low-density amorphous InGaZnO4 (5.53 g/cm³), In atom (neighbours O at 2.09, 2.13, 2.16, 2.23, 2.26 and 2.51 Å; nearest metal Ga at 3.12 Å; 3.73 Å from the defect) at an O vacancy holding one H (charge 0; as H on metal; the missing O was bonded to 1 In, 1 Ga and 1 Zn; nearest metals Ga at 1.7 Å, Zn at 2.2 Å, In at 2.6 Å, Zn at 3.1 Å and Zn at 3.5 Å) by HSE06 on r2SCAN geometries (remark: not checked against measurements; a learned potential made the glass; this method's Ga and In couplings were 30 to 70% too small in two measured radicals; the isotropic part lacks core polarization; this form is never the stable one in HSE06) => isotropic hyperfine interaction with the indium-115 nucleus 51.3 MHz, smallest-magnitude eigenvalue of the In-115 hyperfine matrix 50.5 MHz, middle eigenvalue of the In-115 hyperfine matrix (ordered by magnitude) 50.7 MHz, principal ¹¹⁵In hyperfine coupling constant of greatest magnitude 52.8 MHz